With r2SCAN+rVV10, we obtain for AlTe [#12] a V/N of 32 Å³ per atom.

With r²SCAN, we obtain for NiCuAl2 [#225] an E_form of -0.5 eV per atom.

With r²SCAN, we obtain for Hf3Si3As2Te [Pnma] a V/N of 19 Å³ per atom.

With r²SCAN, we obtain for HgScAlSiO6 [#5] a net magnetic moment μ of 0.0 μB/atom.

Calculations on TlIrS2 [#166] with r²SCAN yield an E_form of -0.4 eV per atom.

Calculations on Co2NbIn [#225] with r²SCAN yield an E_form of -0.1 eV per atom.

With r2SCANh, we obtain for CuZn23O24 [#12] a V/N of 10 Å³ per atom.

With the study of a defect (r2SCAN, along one configuration coordinate), we obtain for a substitutional antimony impurity at the tellurium site (Sb_{Te}) in Be5Te4Se [#82] a full width at half maximum of the defect emission at 300 K of 0.25 eV and a Huang–Rhys parameter S of the defect center of 3.1.